Simulation summary

HSE06 on r²SCAN geometries predicts that a Zn atom (bonded to 5 O at 2.04 to 2.15 Å) in amorphous In-Zn oxide (In:Zn = 1:1) (defect-free, quenched sample 3) (remark: such values missed their lab check; a learned potential made the glass) has a ⁶⁷Zn NMR quadrupolar coupling parameter C_Q of 14.9 MHz.
DFT (r2SCAN) gives a Zn atom (bonded to 5 O; 2.29 Å from the defect) at interstitial H (charge -1; as a hydroxyl; nearest metals Zn at 2.3 Å, Ga at 2.4 Å, In at 2.6 Å, In at 2.6 Å and In at 2.9 Å) in amorphous indium gallium zinc oxide with an atomic ratio of In:Ga:Zn = 10:1:1 (remark: such values missed their lab check; a learned potential made the glass; it may ionize in a larger cell; metals trap two of the electrons, and in HSE06 such forms are almost never as stable as charge +1; includes a lasting rearrangement of the glass) a ⁶⁷Zn NMR quadrupolar coupling parameter C_Q of -28.4 MHz and a quadrupolar asymmetry of 0.56.
HSE06 on r²SCAN geometries gives an In atom (bonded to 5 O; 3.89 Å from the defect) at an O vacancy (charge 0; the missing O was bonded to 1 Ga and 2 Zn; nearest metals Zn at 1.7 Å, Ga at 1.9 Å, Zn at 2.5 Å, Zn at 3.3 Å and Ga at 3.8 Å) in InGaZnO₄ (amorphous, low density, 5.53 g/cm³) (remark: such values missed their lab check, which had only other elements; a learned potential made the glass; it may ionize in a larger cell) a ¹¹⁵In C_Q of -235 MHz.
harmonic transition-state theory on rev-vdW-DF2 predicts that the reaction Ru(acac)3* → Ru(CH3C(O)CC(CH3)O)(acac)2* + H* on Al-terminated RuAl(100) precovered with 1.2 acac per nm² (1.61 nm² cell, acac: acetylacetonate) (remark: this method missed its lab check on clean surfaces' barriers; the barrier may be too high, as the path starts above the reactants' lowest state; may be too fast, as any rise to the separated fragments isn't counted) has a lg(k_fwd/s⁻¹) at 200 °C of -10.7, a lg(k_fwd/s⁻¹) at 300 °C of -6.8 and a lg(k_fwd/s⁻¹) at 400 °C of -4.0.
HSE06 + Boltzmann transport with a constant mean free path gives LaAuAl₃ (space group No. 107) (r2SCAN structure) (remark: not checked against measurements) an orbital magnetoresistance with the field perpendicular to the current (three-axis average, field × mean free path = 100 T nm) of 0.61 %, an orbital magnetoresistance with the field perpendicular to the current (three-axis average, field × mean free path = 1000 T nm) of 22 %, a longitudinal Lorentz-force magnetoresistance Δρ/ρ0 (three-axis mean, B × mean free path = 100 T nm) of 0.20 % and a longitudinal Lorentz-force magnetoresistance Δρ/ρ0 (three-axis mean, B × mean free path = 1000 T nm) of 7.1 %.
rev-vdW-DF2 with HSE06 band edges gives interstitial tantalum in hexagonal La₂O₃ (space group No. 164) (with the pure elements as reservoirs) (remark: a lower state may be missing; an unsure finite-size correction; not checked against measurements) a defect formation enthalpy with the Fermi energy at midgap of 1.59 eV and a lowest-formation-energy charge state at midgap of 5 e.
r²SCAN+rVV10 predicts that one H2 molecule in non-crystalline SiOₓ of composition x = 1.5 (Si₄₄O₆₆ cell) (at one cell's lowest site, centred 3.02 Å from the nearest atom of the undisturbed glass, closest contact H to O 2.67 Å, at rest) (remark: the glass is a bond-switching model) has a highest harmonic vibrational wavenumber of the guest in the rigid glass of 4340 cm^-1, a 2nd largest harmonic wavenumber of the guest species with the host immobilized of 300 cm^-1, a 3rd highest harmonic eigenfrequency of the guest with the glass immobilised of 220 cm^-1, a 4th highest harmonic normal-mode frequency of the gas species with the glass network fixed of 190 cm^-1 and a 5th highest harmonic normal-mode frequency of the gas species with the glass network fixed of 140 cm^-1.
DFT (r2SCAN) predicts that B on Si's site next to C on N's site in β-Si3N4 (space group P63/m) (charge +1, C1 symmetry, atom: the defect's B, with 3 N as neighbours) has an on-site IFC along the stiffest principal axis (rest of the lattice fixed) of 37.2 eV/Å², a middle eigenvalue of the on-site force-constant matrix with all other atoms held fixed of 34.9 eV/Å² and an on-site force constant along the softest direction (all other atoms fixed) of 12.9 eV/Å².